* BaPbTi2O6 [No. 25], in the SrPbTi2O6 lattice: PBE calculated minimum direct energy gap 2.763 eV